| Crystal | System | Method | Remark | Result |
|---|---|---|---|---|
| transition-state structure for H diffusing into the Ru(10-11) slab | H areal density 1.5 × 10¹⁴ cm⁻², lowest-energy subsurface site no deeper than 2.15 Å ↔ lowest-energy site at 2.15–4.3 Å depth | rev-vdW-DF2 | - | largest displacement of a host atom 0.13 Å; strain energy of the host lattice 0.30 eV |
| subsurface interstitial P under the Si-terminated PtSi(011) surface | axes b < a < c, 1.3 P atoms/nm², most stable site 2.37 to 4.73 Å deep | rev-vdW-DF2 | metastable, as a structure with a displaced host atom lies lower | largest displacement of a host atom 0.95 Å; strain energy of the host lattice 3.25 eV |
| subsurface interstitial H under the Mo(111) surface | the most weakly bound atom of an adsorbed layer of 15.5 H atoms/nm² (8 per cell), with the others left on the surface, most stable site up to 2.15 Å deep | rev-vdW-DF2 | - | largest displacement of a host atom (in the cell, from all its H atoms together) 0.53 Å; strain energy of the host lattice (in the cell, from all its H atoms together) 1.36 eV |
| transition state for diffusion of C into the N-terminated ε-TaN(10-11) surface | C coverage 1.2 × 10¹⁴ cm⁻², lowest-energy adsorption site ↔ lowest-energy subsurface site no deeper than 2.15 Å | rev-vdW-DF2 | - | largest displacement of a host atom 1.33 Å; strain energy of the host lattice 3.55 eV |